Simulation summary

180° domain wall parallel to (11$\bar{2}$0) in LiI (wurtzite, P6_3mc), armchair-type inversion domain boundary, (0001) biaxial strain +3% / HSE06 on r2SCAN+rVV10 geometries (remark: not checked against measurements; small changes of the gap are unreliable) / calculated VBM–CBM gap (of a single domain, on the supercell's k-mesh): 5.17 eV / calculated VBM–CBM gap (with the walls, on the supercell's k-mesh): 5.15 eV / VBM energy measured from the VBM of a single domain: 0.02 eV / ΔE$_{c}$ relative to a single domain: 0.00 eV
wurtzite AlN with Ca on 8.33% of the cation sites and Ti on 8.33% of the cation sites, stress-free, one quasi-random Al40Ca4Ti4N48 cell / HSE06 on r2SCAN+rVV10 geometries (remark: this method missed its lab check) / calculated VBM–CBM gap (counting any defect levels): 2.96 eV
a 4-layer stack of BN in Ab Ba Ab Ba stacking, sites lettered from the bottom, anions in capitals / optB86b-vdW (remark: not checked against measurements) / calculated VBM–CBM gap: 4.26 eV
(110) rs-MgO/rs-CaO SL, 1 cation layers alternating with 1, no applied stress, P4/mmm space group / G0W0@PBEsol on r2SCAN+rVV10 geometries (remark: not checked against measurements) / calculated VBM–CBM gap: 5.68 eV
tetragonal (P42/nmc) HfO2 with Si on 9.38% of the cation sites, stress-free, one quasi-random Hf29Si3O64 cell / HSE06 on r2SCAN+rVV10 geometries (remark: not checked against measurements; the tetragonal cell is distorted, and is tetragonal only on average) / calculated VBM–CBM gap (counting any defect levels): 6.17 eV
orthorhombic Pca2₁ Hf$_{0.5}$Zr$_{0.5}$O$_{2}$, +3% biaxial strain relative to the polar phase's (111) plane, lowest-energy orientation for this phase, one Hf$_{16}$Zr$_{16}$O$_{64}$ SQS cell / HSE06 on r2SCAN+rVV10 geometries (remark: not checked against measurements) / calculated VBM–CBM gap: 5.65 eV
Ga-doped monoclinic HfO$_{2}$ (P21/c) with Ga on 18.8% of cation sites and charge-compensating vacancies on 4.69% of O sites, no applied stress, one SQS realization with cell contents Hf$_{26}$Ga$_{6}$O$_{61}$ / r²SCAN (remark: not checked against measurements) / calculated VBM–CBM gap (counting any defect levels): 4.39 eV
wz-AlN with a cation-site Lu concentration of 16.7%, (0001) thin film under -1% biaxial strain, one quasirandom Al$_{40}$Lu$_{8}$N$_{48}$ supercell / r2SCAN+rVV10 (remark: the same calculation in HSE06 missed its lab check) / calculated VBM–CBM gap (counting any defect levels): 4.22 eV
wurtzite AlN with Ca on 8.33% of the cation sites and Si on 8.33% of the cation sites, (0001) film at +2% biaxial strain, one quasi-random Al40Ca4Si4N48 cell, uniform polarization reversal through the layered hexagonal structure / HSE06 on r2SCAN+rVV10 geometries / calculated VBM–CBM gap (at the transition state): 4.23 eV
polar Pca2₁ phase of ZrO$_{2}$ with 18.8 cat.% Ti, σ = 0, Zr$_{26}$Ti$_{6}$O$_{64}$ SQS (one configuration), homogeneous P reversal through Pbcm, O anions traversing the metal planes / HSE06 on r2SCAN+rVV10 geometries / calculated VBM–CBM gap (at the transition state): 4.51 eV
wz-AlN with a cation-site Gd concentration of 16.7%, (0001) thin film under 0% biaxial strain, one quasirandom Al$_{40}$Gd$_{8}$N$_{48}$ supercell / r²SCAN (remark: the same calculation in HSE06 missed its lab check; 4f levels left out) / calculated VBM–CBM gap (counting any defect levels): 3.74 eV
manganese-doped ZrO$_{2}$ in the polar Pca2_1 phase, Mn on 9.38% of cation sites with compensating V_O on 4.69% of O sites, no applied stress, one SQS realization with cell contents Zr$_{29}$Mn$_{3}$O$_{61}$ / HSE06 on r2SCAN+rVV10 geometries (remark: not checked against measurements; a more distorted form of the stress-free polar phase is lower) / calculated VBM–CBM gap (counting any defect levels): 3.38 eV
monoclinic (P21/c) ZrO2 with Ca on 3.12% of the cation sites and compensating vacancies on 1.56% of the O sites, clamped to the polar phase's (001) plane at 0% biaxial strain, in its own lowest orientation, one quasi-random Zr31CaO63 cell / HSE06 on r2SCAN+rVV10 geometries (remark: not checked against measurements) / calculated VBM–CBM gap (counting any defect levels): 5.24 eV
monoclinic (P21/c) HfO2 with La on 6.25% of the cation sites and Ta on 6.25% of the cation sites, clamped to the polar phase's (001) plane at +2% biaxial strain, in its own lowest orientation, one quasi-random Hf28La2Ta2O64 cell / PBEsol (remark: not checked against measurements) / calculated VBM–CBM gap (counting any defect levels): 3.57 eV
Al-doped monoclinic HfO$_{2}$ (P21/c) with Al on 6.25% of cation sites and charge-compensating vacancies on 1.56% of O sites, 0% biaxial strain relative to the polar phase's (111) plane, lowest-energy orientation for this phase, one Hf$_{30}$Al$_{2}$O$_{63}$ SQS cell / HSE06 on r2SCAN+rVV10 geometries (remark: not checked against measurements; the monoclinic phase is strongly distorted) / calculated VBM–CBM gap (counting any defect levels): 5.84 eV
perovskite-type SrHfO$_{3}$ in which aluminum replaces 1 of the hafnium atoms and fluorine replaces 1 of the oxygen atoms in 8 formula units, most stable of the configurations tested, unstressed, P1 space group / LDA (remark: not checked against measurements) / calculated VBM–CBM gap: 4.07 eV
Ca-Ti co-doped wurtzite Al$_{0.67}$Sc$_{0.33}$N with 4.17% Ca and 4.17% Ti on the cation sites, no applied stress, one SQS realization with cell contents Al$_{28}$Sc$_{16}$Ti$_{2}$Ca$_{2}$N$_{48}$ / HSE06 (remark: this method missed its lab check) / calculated VBM–CBM gap (counting any defect levels): 3.77 eV
antipolar o-ZrO$_{2}$ (Pbca) doped with 12.5 cat.% Nb and with N on 6.25% of the anion sites, no applied stress, one SQS realization with cell contents Zr$_{28}$Nb$_{4}$O$_{60}$N$_{4}$ / HSE06 on r2SCAN+rVV10 geometries (remark: not checked against measurements) / calculated VBM–CBM gap (counting any defect levels): 3.70 eV
Ruddlesden-Popper-type Sr$_{5}$Ti$_{4}$O$_{13}$, (001) film at +3% biaxial strain, space group Cmc21 / DD-PBE0 on r2SCAN+rVV10 geometries (remark: not checked against measurements) / calculated VBM–CBM gap: 3.94 eV
monoclinic (P21/c) ZrO2 with Y on 12.5% of the cation sites and Ta on 12.5% of the cation sites, stress-free, one quasi-random Zr24Y4Ta4O64 cell / PBEsol (remark: not checked against measurements) / calculated VBM–CBM gap (counting any defect levels): 3.35 eV
anatase polymorph of TiO$_{2}$ with 1 Al and 1 P incorporated substitutionally at Ti sites for every 8 formula units, most stable of the configurations tested, unstressed, P1 space group / DD-PBE0 on r2SCAN+rVV10 geometries (remark: not checked against measurements) / calculated VBM–CBM gap: 3.77 eV
wz-GaN with a cation-site La concentration of 33.3%, no applied stress, one SQS realization with cell contents Ga$_{32}$La$_{16}$N$_{48}$ / HSE06 on r2SCAN+rVV10 geometries (remark: this method missed its lab check) / calculated VBM–CBM gap (counting any defect levels): 2.29 eV
wurtzite Zn0.67Mg0.33O with Hf on 4.17% of the cation sites and compensating vacancies on 4.17% of the cation sites, stress-free, one quasi-random Zn28Mg16Hf2O48 cell / r²SCAN (remark: the same calculation in HSE06 missed its lab check) / calculated VBM–CBM gap (counting any defect levels): 2.09 eV
Dy-doped monoclinic ZrO$_{2}$ (P21/c) with Dy on 6.25% of cation sites and charge-compensating vacancies on 1.56% of O sites, no applied stress, one SQS realization with cell contents Zr$_{30}$Dy$_{2}$O$_{63}$ / HSE06 on r2SCAN+rVV10 geometries (remark: not checked against measurements; 4f levels left out) / calculated VBM–CBM gap (counting any defect levels): 5.14 eV
Ruddlesden-Popper-type Sr$_{4}$Ti$_{3}$O$_{10}$, (001) film at 0% biaxial strain, space group Cmce / DD-PBE0 on r2SCAN+rVV10 geometries (remark: not checked against measurements; its symmetry isn't settled) / calculated VBM–CBM gap: 3.45 eV
C-doped m-HfO$_{2}$ (P21/c), 6.25 cat% C, no applied stress, one SQS realization with cell contents Hf$_{30}$C$_{2}$O$_{64}$ / HSE06 (remark: not checked against measurements) / calculated VBM–CBM gap (counting any defect levels): 5.82 eV
rutile polymorph of TiO$_{2}$, (111) epilayer with -0.5% biaxial strain, sp. gr. C2/m / PBEsol (remark: not checked against measurements; its symmetry isn't settled) / calculated VBM–CBM gap: 1.86 eV
Pb-doped anatase TiO$_{2}$ with 1 Pb substituting for Ti and 1 oxygen vacancy per 16 formula units, cell relaxed to zero stress, most favorable configuration found, in space group Pm / DD-PBE0 on r2SCAN+rVV10 geometries (remark: not checked against measurements) / calculated VBM–CBM gap: 3.19 eV
antipolar o-ZrO$_{2}$ (Pbca) containing 3.12% La and 3.12% Al on a cation basis plus compensating V_O on 1.56% of the O sublattice, no applied stress, one SQS realization with cell contents Zr$_{30}$LaAlO$_{63}$ / PBEsol (remark: not checked against measurements) / calculated VBM–CBM gap (counting any defect levels): 3.61 eV
AlN in the wurtzite structure, (0001) thin film under 0% biaxial strain / PBEsol (remark: the same calculation in HSE06 missed its lab check) / calculated VBM–CBM gap: 4.11 eV
Zn-Si co-doped wurtzite AlN with 12.5% Zn and 12.5% Si on the cation sites, cell relaxed to zero stress, single Al$_{36}$Zn$_{6}$Si$_{6}$N$_{48}$ SQS, all units switched together via the layered hexagonal phase / HSE06 on r2SCAN+rVV10 geometries / calculated VBM–CBM gap (at the transition state): 3.49 eV
magnesium-doped HfO$_{2}$ in the polar Pca2_1 phase, Mg on 3.12% of cation sites with compensating V_O on 1.56% of O sites, film orientation (111), biaxial strain 0%, one Hf$_{31}$MgO$_{63}$ SQS, switching path: uniform, via tetragonal / HSE06 on r2SCAN+rVV10 geometries (remark: the tetragonal structure is distorted) / calculated VBM–CBM gap (at the transition state): 5.88 eV